{"formula": "tetragonal Be2Mg2OTe3", "sg": "#115", "xc": "PBEsol", "remark": "without LO-TO splitting", "highest Γ-point phonon frequency [cm-1]": 522}
{"formula": "monoclinic TiSiO4", "sg": "#13", "xc": "PET-OMat-S (machine-learned potential)", "remark": "without LO-TO splitting", "highest Γ-point phonon frequency [cm-1]": 826}